{"formula": "monoclinic zirconium dioxide", "case": "technetium incorporated on the zirconium sublattice, +1 charge state, S = 1, near-C1 symmetry", "xc": "HSE06", "combined contribution of all oxygen atoms to the net spin magnetisation [electrons]": 0.36, "combined contribution of all technetium atoms to the net spin magnetisation [electrons]": 1.61, "combined contribution of all zirconium atoms to the net spin magnetisation [electrons]": 0.03}